Calculated properties

1. Al3 As4 In1 (space group P-43m), Hf_Al, atomically ordered alloy, each species in equilibrium with its pure elemental phase: rev-vdW-DF2 with HSE06 band edges (remark: not checked against measurements) defect formation enthalpy with the Fermi energy at midgap 1.02 eV, lowest-formation-energy charge state at midgap 1 e
2. rhombohedral LaAlO3 (space group R-3c), Ca on Al's site, with the pure elements as reservoirs: HSE06 (remark: not checked against measurements) defect formation enthalpy with the Fermi energy at midgap 3.74 eV, lowest-formation-energy charge state at midgap -1 e, energy of formation for net charge +1 with the electron chemical potential at the VBM 5.41 eV, energy of formation for net charge 0 with the electron chemical potential at the VBM 5.91 eV, energy of formation for net charge -1 with the electron chemical potential at the VBM 6.48 eV
3. Al7 B1 N8 (space group Cm), Ru_i, atomically ordered alloy, each species in equilibrium with its pure elemental phase: HSE06 (remark: a lower state may be missing; a hybrid suits this metal reservoir poorly; not checked against measurements) defect formation enthalpy with the Fermi energy at midgap 4.18 eV, lowest-formation-energy charge state at midgap 0.00 e, energy of formation for net charge +3 with the electron chemical potential at the VBM -0.93 eV, energy of formation for net charge +2 with the electron chemical potential at the VBM -0.09 eV, energy of formation for net charge 0 with the electron chemical potential at the VBM 4.18 eV, energy of formation for net charge -1 with the electron chemical potential at the VBM 7.66 eV
4. ferroelectric LiNbO3, Rh_Nb, chemical potentials referenced to the elemental phases: r²SCAN with HSE06 band edges (remark: not checked against measurements) defect formation enthalpy with the Fermi energy at midgap 8.62 eV, lowest-formation-energy charge state at midgap -1 e
5. rhombohedral BaTiO3 (space group R3m), interstitial Li, with the pure elements as reservoirs: rev-vdW-DF2 with HSE06 band edges (remark: a lower state may be missing; not checked against measurements) defect formation enthalpy with the Fermi energy at midgap -0.44 eV, lowest-formation-energy charge state at midgap 1 e
6. ordered inverse spinel Zn2SnO4 (space group P4_122), As_Sn, chemical potentials referenced to the elemental phases: HSE06 (remark: not checked against measurements) defect formation enthalpy with the Fermi energy at midgap 0.59 eV, lowest-formation-energy charge state at midgap 1 e, energy of formation for net charge +1 with the electron chemical potential at the VBM -1.06 eV
7. antiferroelectric PbZrO3, C_i, chemical potentials referenced to the elemental phases: HSE06 (remark: a lower state may be missing; not checked against measurements) defect formation enthalpy with the Fermi energy at midgap 1.86 eV, lowest-formation-energy charge state at midgap 4 e, energy of formation for net charge +4 with the electron chemical potential at the VBM -5.99 eV, energy of formation for net charge -2 with the electron chemical potential at the VBM 9.48 eV
8. cubic SrTiO3, Pb_Ti, chemical potentials referenced to the elemental phases: HSE06 (remark: a hybrid suits this metal reservoir poorly; not checked against measurements) defect formation enthalpy with the Fermi energy at midgap 8.61 eV, lowest-formation-energy charge state at midgap 0.00 e, energy of formation for net charge 0 with the electron chemical potential at the VBM 8.61 eV, energy of formation for net charge -2 with the electron chemical potential at the VBM 14.69 eV